vapor-phase HBr addition to MoO2Br2 producing MoO(OH)Br3
functional: transition-state theory with Eckart tunneling on PW6B95-D3(BJ)//ωB97X-D3(BJ)
remark: not checked against measurements; part of the path wasn't followed, so the barrier may be higher; may be far slower at low pressure
log₁₀ of the rate coefficient in cm³ molecule⁻¹ s⁻¹ at 100 °C in the high-pressure limit: -21.2
log₁₀ of the rate coefficient in cm³ molecule⁻¹ s⁻¹ at 200 °C in the high-pressure limit: -19.6
log₁₀ of the rate coefficient in cm³ molecule⁻¹ s⁻¹ at 300 °C in the high-pressure limit: -18.6
log₁₀ of the rate coefficient in cm³ molecule⁻¹ s⁻¹ at 400 °C in the high-pressure limit: -17.8

MoCl5 adsorbed on Mo(321) precovered with 10.8 H per nm², 1.11 nm² cell
functional: r2SCAN+rVV10//rev-vdW-DF2
remark: the same calculation in rev-vdW-DF2 missed its lab check on clean surfaces; it may split as it lands; an adsorbed state may be short-lived
adsorption energy difference from the bare surface (positive if weaker): 1.78 eV

thermal ALD of Ir on Ir(100) using Ir(C2H4)2(acac) and H2O, doses: 10 Pa for 2 s then 100 Pa for 10 s, with 5 s purges, acac: acetylacetonate
functional: a mean-field microkinetic model on optB88-vdW//rev-vdW-DF2 (worse than guessing on published processes)
remark: this model missed its lab check; the precursor already loosens a ligand as it lands; the model has no sink for the precursor's carbon, so any that stays limits growth; self-limited growth
net per-cycle Ir growth at 200 °C: 1.9 atoms/nm²
net per-cycle Ir growth at 300 °C: 1.9 atoms/nm²
net per-cycle Ir growth at 400 °C: 1.8 atoms/nm²

niobium metal in Im-3m, suspended (110)-oriented film, 0.7 nm in thickness,, 3 layers of atoms, upper face decorated with ordered hydrogen adatoms at an areal density of 6.4 nm⁻²
functional: PBEsol on rescaled r2SCAN geometries
DOS at EF per conductor atom: 1.19 states/(eV atom)

amorphous ternary oxide containing indium and gallium in a mole ratio of 3 to 1, In atom (bonded to 6 O; 3.94 Å from the defect) at an O vacancy (charge 0; the missing O was bonded to 3 In and 1 Ga; nearest metals In at 1.5 Å, In at 2.4 Å, Ga at 2.5 Å, In at 2.6 Å and In at 2.8 Å)
functional: LAK on r2SCAN geometries
remark: such values missed their lab check, which had only other elements; a learned potential made the glass; it may ionize in a larger cell; includes a lasting rearrangement of the glass
¹¹⁵In quadrupolar coupling constant C_Q: 171 MHz

amorphous ternary oxide containing gallium and zinc in a mole ratio of 2 to 1, Ga atom (with a share of the trapped electrons; neighbours O at 1.87, 1.91 and 1.91 Å; nearest metal Ga at 2.52 Å; 2.47 Å from the defect) at interstitial H (charge -1; as a hydroxyl; nearest metals Zn at 2.3 Å, Ga at 2.5 Å, Ga at 3.1 Å, Zn at 3.4 Å and Ga at 3.4 Å)
functional: HSE06 on r2SCAN geometries
remark: such values missed their lab check; a learned potential made the glass; metals trap two of the electrons
⁷¹Ga C_Q: -17.7 MHz
EFG asymmetry parameter η: 0.56

Br-covered W(110) at a coverage of 3.5 Br atoms/nm², starting from the clean surface, reaction 1/2 Br2(g) → Br(surface), 0.85 nm² surface cell
functional: RPBE//r2SCAN+rVV10
remark: r2SCAN+rVV10 missed its lab check
average reaction energy from zero to this coverage: -2.13 eV
average reaction energy from 1.2 per nm² to this coverage: -2.13 eV

ordered Ga0.875Al0.125As in F-43m, B incorporated on the As sublattice (BAs), site 16e of an ordered alloy, 4 Ga neighbours, ⟨d⟩ = 2.46 Å, most favourable growth regime, elemental-referenced chemical potentials of -0.09 eV (B) and -0.9 eV (As)
functional: r2SCAN with HSE06 band edges
remark: not checked against measurements
ΔEf(q = 0) with the Fermi energy at the VBM: 2.56 eV
ΔEf(q = -2) with the Fermi energy at the VBM: 3.03 eV
defect formation energy at mid-gap: 1.55 eV